Task: estimate the r²SCAN ΔSCF on r²SCAN+rVV10 geometries result for a surface O atom (bonded to Si; accepting an H bond from N, accepting an H bond from O; level with the adsorbate-free surface's top heavy atom) beside reacted HNEt2 (turned into C4H12N (with H from the slab, with no bond to the surface)) on α-quartz SiO2(0001) with 9.7 geminal silanols per nm² (coverage 0.70 per nm²) (remark: its lab check passed, but had no case like this; other products may be lower).
Answer: O 1s BE (vs. E_vac of the adsorbate-free surface, one-point calibration to experiment) 536.11 eV, O 1s core-level shift with respect to the substrate line -1.90 eV, initial-state component of the O 1s binding energy shift with respect to the substrate line -1.57 eV and final-state (screening) contribution to the O 1s binding energy shift from the substrate line -0.33 eV

Task: estimate the r²SCAN ΔSCF on r²SCAN+rVV10 geometries result for a surface O atom (bonded to 2 H and Zn; donating 2 H bonds to O; 0.6 Å above the adsorbate-free surface's top heavy atom) beside reacted Si2Cl6 (split into Cl5Si2 (on O) and Cl (on Zn)) on hydroxylated (0001) slab of wurtzite ZnO (bridging OH: 5.6 nm⁻²) (surface coverage 0.92 nm⁻²) (remark: its lab check passed, but had no case like this; the slab has an unscreened polarization field; the slab's own field lowers the top's lines by roughly 0.2 eV against the substrate's; other products may be lower).
Answer: O 1s BE (vs. E_vac of the adsorbate-free surface, one-point calibration to experiment) 535.98 eV, O 1s core-level shift with respect to the substrate line 2.71 eV and initial-state component of the O 1s binding energy shift with respect to the substrate line 0.95 eV

Q: What does PBEsol ΔSCF on r²SCAN+rVV10 geometries give for a surface O atom (bonded to 3 Mg, and to B of the adsorbate; 0.3 Å above the adsorbate-free surface's top heavy atom) beside intact adsorbed BCl3 on hydroxylated MgO(111), with 13.1 bridging OH per nm² (coverage 1.09 per nm²) (remark: its lab check passed, but had no case like this; a bond of the surface opens)?
A: The O 1s BE (vs. E_vac of the adsorbate-free surface, one-point calibration to experiment) is 533.68 eV and the O 1s core-level shift with respect to the substrate line is 1.32 eV.

Q: What does r²SCAN ΔSCF on r²SCAN+rVV10 geometries give for an O atom (bonded to C; accepting an H bond from O; one of 5 alike) of intact adsorbed Mo(CO)6 on hydroxylated monoclinic HfO2(-111), with 2.3 terminal OH, 2.3 bridging OH and 2.3 H2O per nm² (coverage 0.76 per nm²) (remark: its lab check passed, but had no case like this)?
A: The O 1s BE (vs. E_vac of the adsorbate-free surface, one-point calibration to experiment) is 539.32 eV, the O 1s core-level shift with respect to the substrate line is 4.58 eV, the initial-state component of the O 1s binding energy shift with respect to the substrate line is 3.77 eV and the final-state (screening) contribution to the O 1s binding energy shift from the substrate line is 0.81 eV.

Q: What does r²SCAN ΔSCF on r²SCAN+rVV10 geometries give for a surface O atom (bonded to H and Sn, and to Ga of the adsorbate; 0.1 Å above the adsorbate-free surface's top heavy atom; one of 2 alike) beside the adsorbed product of the step O-H* + O-GaEt2* → (O)2GaEt* + C2H6 (earlier: GaEt3 binds at O-H and loses Et as C2H6) on hydroxylated rutile SnO2(110) (OH_t 4.7 nm⁻², OH_br 4.7 nm⁻²) (surface coverage 0.78 nm⁻²) (remark: its lab check passed, but had no case like this; the product may have lower forms)?
A: The O 1s BE (vs. E_vac of the adsorbate-free surface, one-point calibration to experiment) is 537.38 eV, the O 1s core-level shift with respect to the substrate line is 1.38 eV, the initial-state component of the O 1s binding energy shift with respect to the substrate line is 0.37 eV and the final-state (screening) contribution to the O 1s binding energy shift from the substrate line is 1.01 eV.

Task: estimate the r²SCAN ΔSCF on r²SCAN+rVV10 geometries result for an O atom (in C4H10AlO; bonded to C and Al, and to Al of the surface) of the adsorbed product of the step AlMe2(OiPr) → AlMe(OiPr)* + Me* on Al(111) (clean surface) (surface coverage 0.91 nm⁻²) (remark: its lab check passed, but had no case like this; the product may have lower forms).
Answer: O 1s binding energy (referenced to the Fermi level, calibrated to one measured line) 532.23 eV

Q: What does PBEsol ΔSCF on r²SCAN+rVV10 geometries give for an O atom (bonded to 2 Si of the surface) of adsorbed atomic O on dimerized (100) face of Si0.5Ge0.5, each dimer carrying OH on its silicon atom and H on its germanium atom, with the OH groups zigzagging from side to side along the row (surface coverage 0.82 nm⁻²) (remark: one random arrangement of the alloy; a bond of the surface opens)?
A: The O 1s BE (vs. E_vac of the adsorbate-free surface, one-point calibration to experiment) is 535.63 eV.

Task: estimate the r²SCAN ΔSCF result for an O atom (bonded to 2 Hf at 2.01 to 2.04 Å and 1 Ti at 2.14 Å; 3.0 Å from the defect's centre; 2.1 Å into the monoclinic HfO2(010) from the electrode's outer plane) at Al on Hf's site (3.3 Å into the monoclinic HfO2(010) from the electrode's outer plane) in a stack of metal-insulator-metal stack of monoclinic (010) HfO2 with (001) TiN electrodes (remark: atoms' shifts narrowly missed their lab check; one small model of the interface; the stack has a lower, rebuilt form; the oxide's binding energies are probably too high).
Answer: O 1s BE (vs. EF, calibrated to one measured line) 530.82 eV

Q: What does PBEsol ΔSCF on r²SCAN+rVV10 geometries give for a surface O atom (bonded to 2 In, and to Si of the adsorbate; 0.2 Å above the adsorbate-free surface's top heavy atom) beside reacted SiCl4 (split into Cl3Si (on O) and Cl (on In)) on bare (111) surface of cubic bixbyite In2O3 (surface coverage 0.56 nm⁻²) (remark: its lab check passed, but had no case like this; other products may be lower)?
A: The O 1s BE (vs. E_vac of the adsorbate-free surface, one-point calibration to experiment) is 536.84 eV and the O 1s core-level shift with respect to the substrate line is 1.73 eV.

Q: What does HSE06 ΔSCF on r²SCAN+rVV10 geometries give for a surface O atom (bonded to H and 2 Al; donating an H bond to O; 2.5 Å below the adsorbate-free surface's top heavy atom) beside intact adsorbed octafluorocyclobutane on amorphous Al2O3 with 7.2 OH per nm² (coverage 0.90 per nm²) (remark: its lab check passed, but had no case like this; one small patch, and a learned potential made the glass; the surface is metastable, as it has a lower form; a bond of the surface opens)?
A: The O 1s BE (vs. E_vac of the adsorbate-free surface, one-point calibration to experiment) is 537.80 eV and the O 1s core-level shift with respect to the substrate line is 1.81 eV.

Q: What does PBEsol ΔSCF on r²SCAN+rVV10 geometries give for a surface O atom (bonded to H and 2 Ti; 1.3 Å below the adsorbate-free surface's top heavy atom) beside intact adsorbed Si(nPr)(OMe)3 on hydroxylated anatase TiO2(001) surface (4.7 terminal OH/nm²) (surface coverage 0.78 nm⁻²) (remark: its lab check passed, but had no case like this; the real surface's full reconstruction is left out)?
A: The O 1s BE (vs. E_vac of the adsorbate-free surface, one-point calibration to experiment) is 536.98 eV and the O 1s core-level shift with respect to the substrate line is 1.29 eV.

Task: estimate the HSE06 ΔSCF on r²SCAN+rVV10 geometries result for a surface O atom (bonded to 3 La, and to Si of the adsorbate; 0.7 Å above the adsorbate-free surface's top heavy atom; one of 2 alike) beside reacted Si2Cl6 (split into Cl4Si2 (on La and O) and 2 × Cl (on La)) on pristine hexagonal La2O3(0001) (surface coverage 0.83 nm⁻²) (remark: its lab check passed, but had no case like this; other products may be lower; a little less sure, as it converged slowly).
Answer: O 1s BE (vs. E_vac of the adsorbate-free surface, one-point calibration to experiment) 535.38 eV